At the rev-vdW-DF2 level, the transition-state structure for Si diffusing into the Nb(110) slab (1.6 Si atoms/nm², between its most stable site on the surface and that 2.15 to 4.3 Å deep) (remark: the saddle leads to a state with a displaced host atom) shows a lower transverse-mode frequency of silicon in the rigid-lattice approximation of 294 cm⁻¹ and a Si vib. freq. (fixed host, higher of 2 modes ⊥ to path) of 513 cm⁻¹.